Simulation summary

Q: What does r2SCAN give for trigonal MgZnTeS (#156)?
A: The largest principal value of the r2SCAN BTE lattice thermal conductivity tensor at 300 K is 17.64 W/m·K.